First-principles data

Within RPBE//rev-vdW-DF2, the reaction C2H6* → C2H5* + H* on Ir(100) is found to have an energy of the transition state relative to the gas-phase reactant of 0.74 eV.

CH3CH(CH3)OH(ads) → CH3CH(CH3)O(ads) + H(ads) on Ru(0001) at a CH2CHCH2 precoverage of 2.9 nm⁻² (1.02 nm² of surface per periodic cell) was studied in RPBE//rev-vdW-DF2 (remark: any barrier to entering the layer is left out), where its energy of the transition state relative to the gas-phase reactant equals 1.18 eV.